r2SCAN+rVV10 with HSE06 band edges run on Ti(0001)/HfO2(210) (polar orthorhombic hafnia structure) finished: n-type barrier height = 1.64 eV
r2SCAN with HSE06 band edges run on interface between La5Si3 and Si(100), with O segregated at the interface (remark: this method failed its lab check) finished: n-type barrier height = 0.22 eV, p-type barrier height = 0.90 eV
r2SCAN+rVV10 with HSE06 band edges run on W(110)/Ta3N5(011) (pseudobrookite structure) finished: n-type barrier height = 0.22 eV
r2SCAN with HSE06 band edges run on interface between MgY and 6H-SiC(000-1) (remark: this method failed its lab check) finished: n-type barrier height = 1.38 eV, p-type barrier height = 1.53 eV
r2SCAN with hybrid band edges run on a-Ba0.6Y0.4O1.2/SiGe3 stack (remark: a learned potential made the glass; this method failed its lab check) finished: conduction-band offset ΔEc (barrier for electrons) = 1.89 eV, valence-band offset ΔEv (barrier for holes) = 1.717 eV
DFT-r2SCAN run on (001)-oriented MoSi2 contact on (110)-oriented silicon, with indium substituted for silicon at the interface, 2D concentration of 1.59×10¹⁴ atoms per cm² (remark: an idealized interface; this method failed its lab check) finished: n-type SBH = 0.56 eV, p-type Schottky barrier height = 0.22 eV
r2SCAN with HSE06 band edges run on interface between Fe and Ge(111) finished: n-type barrier height = 0.58 eV, p-type barrier height = 0.07 eV [measured: Fe on Ge: Schottky barrier for electrons 0.42 eV (300 K, n-type)]
r2SCAN+rVV10 with HSE06 band edges run on MgPd(100)/In2O3(100) Schottky contact (remark: this method failed a lab check: a barrier's change between two metals on one substrate) finished: n-type barrier height = -0.66 eV, p-type barrier height = 3.26 eV
r2SCAN+rVV10 with HSE06 band edges run on monolayer MoSi2N4 on Cd(10-10) (remark: this method failed a lab check: a barrier's change between two contacts, against spectra) finished: n-type barrier height = 0.336 eV, p-type barrier height = 2.041 eV
r2SCAN+rVV10 with HSE06 band edges run on CuAu3(100)/LaYO3(100) Schottky contact (remark: this method failed a lab check: a barrier's change between two metals on one substrate) finished: n-type barrier height = 3.03 eV, p-type barrier height = 3.33 eV
r2SCAN with HSE06 band edges run on interface between V3Ir and GaP(100) (remark: this method failed its lab check) finished: n-type barrier height = 1.13 eV, p-type barrier height = 1.10 eV
r2SCAN+rVV10 with HSE06 band edges run on ML MoSe2 on a ZrN(100) electrode (remark: this method failed a lab check: a barrier's change between two contacts, against spectra) finished: n-type barrier height = 0.285 eV, p-type barrier height = 1.521 eV